First-principles data

We ran WC on CaBi2O4 (C2/m) (remark: doubtful: it includes the strain energy of another functional's geometry) and found that its formation enthalpy is -1.74 eV/atom.
We ran r2SCAN+D3(BJ) on the point defect As_{S} (site 4 of 4) in Ta₂NbWS₈ (Pmm2, no. 25) (1/32 substitution) and found that its substitution energy E_sub is 2.47 eV.
When Cs₃KNa₄Se₂Te₂ (I4mm, no. 107) is calculated with PBEsol, the speed of sound (longitudinal, polycrystalline) is 2.830 km/s, the transverse wave speed c_T in a polycrystalline solid is 1.552 km/s and the θ_D from elastic constants is 157.9 K.
We ran PBEsol+DMFT on HgHfTiAg (Cmm2) and found that its max. long-lived d moment (PM state) is 0.132 Bohr magnetons, its maximum equal-time d-shell moment is 1.666 Bohr magnetons and its quasiparticle mass enhancement 1/Z is 1.099.
We ran SevenNet-0 (machine-learned potential) on BeZnGe₂N₄ (Ama2, no. 40) and found that its formation enthalpy is -0.38 eV/atom.
When the point defect La_{Eu} in EuAg₅ (P6/mmm, no. 191) (1/6 substitution) is calculated with PBEsol, the cell parameter a is 5.550 Å, the unit cell dimension c is 4.581 Å, the mean dopant-site bond length (CN = 18) is 3.465 Å and the relative variation of the volume per atom is 0.047 %.
We ran vdW-DF3-opt2 on RbTl₃Ta₂S₂Br₁₀ (Pmm2, no. 25) (remark: doubtful: it includes the strain energy of another functional's geometry) and found that its formation enthalpy is -1.24 eV/atom.
We ran r²SCAN on ZrCoSi (P2₁/m, no. 11) and found that its cell parameter a is 6.340 Å, its lattice parameter b is 3.831 Å and its unit cell dimension c is 10.86 Å.
When TaNbS₅ (C2, no. 5) is calculated with GW (G0W0 from PBE), the calculated electronic band gap is 0.93 eV.
We ran rev-vdW-DF2 on the (101) surface plane of Pt₂AgZn₂ (P4/mbm, no. 127) (film thickness 10.5 Å) and found that its N(E) within ~0.2 eV of E_F is 0.347 states/eV per atom.
When InGaAlTe₄ (I-4, no. 82) is calculated with HSE06, the N(E) within ~0.4 eV of E_F is 0.244 states/eV per atom.
When a neutral N interstitial in CeFe4As12 (Im-3) (34-atom cell) is calculated with r²SCAN, the total spin magnetic moment of the cell is 1 Bohr magnetons and the max. atomic spin moment m_s is 0.641 Bohr magnetons.
We ran r2SCAN+rVV10 on YGe (I4₁/amd, no. 141) and found that its N(E) within ~0.2 eV of E_F is 0.659 states/eV per atom.
When Ag substituting for In in rock-salt InP (Fm-3m) (3.7% Ag) is calculated with SOGGA (remark: doubtful), the N(E) within ~0.4 eV of E_F is 0.428 states/eV per atom.
We ran PBEsol+DMFT on a sheet of WMo2O8 (P-3m1) (2 layers) and found that its max. long-lived d moment (PM state) is 0.120 Bohr magnetons, its maximum equal-time d-shell moment is 1.599 Bohr magnetons and its quasiparticle mass enhancement 1/Z is 1.077.
We ran LDA+SOC on the (001) surface plane of VMo (Fd-3m, no. 227) (film thickness 10.6 Å) (remark: doubtful) and found that its net magnetic moment μ is 0.27 Bohr magnetons per atom.